Computed values

At the PBE0-D3(BJ)//ωB97X-D3(BJ) level, the splitting of a free H2NCH2CH2NH2 molecule into neutral NH2CHCH2NH2 and H fragments (parent molecule: ethylenediamine) (remark: not checked against measurements) shows a dissociation energy at 0 K of 3.64 eV. According to PBE0-D3(BJ)//ωB97X-D3(BJ), the splitting of a free CrO2(OH) molecule into neutral CrO(OH) and O fragments (remark: not checked against measurements; the double hybrid and the other functionals disagree) has a dissociation energy at 0 K of 4.38 eV. At the r2SCAN-D4//ωB97X-D3(BJ) level, Te(OH)2(g) dissociating to Te(OH)(g) and OH(g) (remark: not checked against measurements) shows a dissociation energy at 0 K of 2.78 eV. At the PBE0-D3(BJ)//ωB97X-D3(BJ) level, the gas-phase dissociation HfCl4(NCMe) → HfCl4 + MeCN (NCMe: acetonitrile) (remark: not checked against measurements) shows a dissociation energy at 0 K of 0.73 eV. According to CCSD(T)//ωB97X-D3(BJ), MnCl(CO)(g) dissociating to MnCl(g) and CO(g) (remark: not checked against measurements; spin-contaminated) has a dissociation energy at 0 K of 0.38 eV. At the ωB97M-V//ωB97X-D3(BJ) level, the gas-phase dissociation SnHCl3 → SnCl3 + H (remark: not checked against measurements) shows a dissociation energy at 0 K of 2.94 eV. At the B2GP-PLYP-D3(BJ)//ωB97X-D3(BJ) level, the gas-phase dissociation YCl2(NEtMe) → YCl2 + NEtMe (remark: not checked against measurements) shows a dissociation energy at 0 K of 3.79 eV. According to CCSD(T)//ωB97X-D3(BJ), GaF3(C2H4)(g) dissociating to GaF3(g) and C2H4(g) (remark: not checked against measurements) has a dissociation energy at 0 K of 0.68 eV. According to PBE0-D3(BJ)//ωB97X-D3(BJ), the gas-phase dissociation SiMe2F(NHSiMe3) → SiMeF(NHSiMe3) + CH3 (remark: not checked against measurements) has a dissociation energy at 0 K of 3.93 eV. According to B2GP-PLYP-D3(BJ)//ωB97X-D3(BJ), the splitting of a free CoH2Cl molecule into neutral CoHCl and H fragments (remark: not checked against measurements; a ground state's spin is unsure; a species has a lower, rearranged form) has a dissociation energy at 0 K of 0.87 eV. According to CCSD(T)//ωB97X-D3(BJ), RuBr2(CO)(g) dissociating to RuBr2(g) and CO(g) (remark: not checked against measurements) has a dissociation energy at 0 K of 1.31 eV. According to B2GP-PLYP-D3(BJ)//ωB97X-D3(BJ), the gas-phase dissociation Nb(NtBu)H → NbH + NtBu (remark: not checked against measurements) has a dissociation energy at 0 K of 5.74 eV. According to ωB97M-V//ωB97X-D3(BJ), PtBr(CO)(g) dissociating to PtBr(g) and CO(g) (remark: not checked against measurements) has a dissociation energy at 0 K of 2.37 eV. According to r2SCAN-D4//ωB97X-D3(BJ), the gas-phase dissociation Ga(OiPr) → Ga + OiPr (remark: not checked against measurements) has a dissociation energy at 0 K of 4.03 eV. According to ωB97M-V//ωB97X-D3(BJ), the gas-phase dissociation CrO2HEt → CrO2H + C2H5 (remark: not checked against measurements; unsure, as CCSD(T) disagrees; the double hybrid and the other functionals disagree) has a dissociation energy at 0 K of 2.20 eV. At the r2SCAN-D4//ωB97X-D3(BJ) level, the gas-phase dissociation CrBr4 → CrBr3 + Br (remark: not checked against measurements) shows a dissociation energy at 0 K of 2.42 eV. At the r2SCAN-D4//ωB97X-D3(BJ) level, the gas-phase dissociation GeH2(NMe3) → GeH2 + NMe3 (remark: not checked against measurements) shows a dissociation energy at 0 K of 1.28 eV. According to ωB97M-V//ωB97X-D3(BJ), the gas-phase dissociation GaMe2(OH) → GaMe(OH) + CH3 (remark: not checked against measurements) has a dissociation energy at 0 K of 3.18 eV. At the PBE0-D3(BJ)//ωB97X-D3(BJ) level, the gas-phase dissociation AsH2(vinyl) → AsH(vinyl) + H (remark: not checked against measurements) shows a dissociation energy at 0 K of 2.84 eV. At the r2SCAN-D4//ωB97X-D3(BJ) level, the gas-phase dissociation GaMe2(hfac) → GaMe2 + hfac (hfac: hexafluoroacetylacetonato) (remark: not checked against measurements) shows a dissociation energy at 0 K of 4.85 eV. According to PBE0-D3(BJ)//ωB97X-D3(BJ), MoH(CO)2(g) dissociating to MoH(CO)(g) and CO(g) (remark: not checked against measurements) has a dissociation energy at 0 K of 1.90 eV. According to CCSD(T)//ωB97X-D3(BJ), the gas-phase dissociation CrO2Cl2 → CrO2Cl + Cl (remark: not checked against measurements; some of this molecule's thresholds have a large triples correction; spin-contaminated) has a dissociation energy at 0 K of 3.44 eV. At the B2GP-PLYP-D3(BJ)//ωB97X-D3(BJ) level, the gas-phase dissociation Mg(OH)(OtBu) → Mg(OH) + OtBu (remark: not checked against measurements) shows a dissociation energy at 0 K of 4.17 eV. At the PBE0-D3(BJ)//ωB97X-D3(BJ) level, the gas-phase dissociation MoCl(NMe2) → MoCl + NMe2 (remark: not checked against measurements) shows a dissociation energy at 0 K of 2.92 eV. According to r2SCAN-D4//ωB97X-D3(BJ), Pt(OH)2(g) dissociating to Pt(OH)(g) and OH(g) (remark: not checked against measurements; a ground state's spin is unsure) has a dissociation energy at 0 K of 3.69 eV. According to B2GP-PLYP-D3(BJ)//ωB97X-D3(BJ), the gas-phase dissociation Mg(SMe)2 → Mg(SMe) + SMe (remark: not checked against measurements) has a dissociation energy at 0 K of 3.13 eV. At the ωB97M-V//ωB97X-D3(BJ) level, the gas-phase dissociation BF3(thf) → BF2(thf) + F (thf: tetrahydrofuran) (remark: not checked against measurements) shows a dissociation energy at 0 K of 7.53 eV. According to PBE0-D3(BJ)//ωB97X-D3(BJ), the gas-phase dissociation SnH3Ph → SnH3 + Ph (remark: not checked against measurements) has a dissociation energy at 0 K of 3.19 eV. According to B2GP-PLYP-D3(BJ)//ωB97X-D3(BJ), the splitting of a free AlH(SH) molecule into neutral Al(SH) and H fragments (remark: not checked against measurements) has a dissociation energy at 0 K of 1.75 eV. At the B2GP-PLYP-D3(BJ)//ωB97X-D3(BJ) level, the gas-phase dissociation HfCpBr2 → HfCpBr + Br (remark: not checked against measurements; a ground state's spin is unsure) shows a dissociation energy at 0 K of 4.68 eV. At the PBE0-D3(BJ)//ωB97X-D3(BJ) level, P(NH2)2(g) dissociating to P(NH2)(g) and NH2(g) (remark: not checked against measurements; a ground state's spin is unsure) shows a dissociation energy at 0 K of 3.27 eV. According to CCSD(T)//ωB97X-D3(BJ), the splitting of a free HfH3Cl molecule into neutral HfH2Cl and H fragments (remark: not checked against measurements) has a dissociation energy at 0 K of 3.34 eV.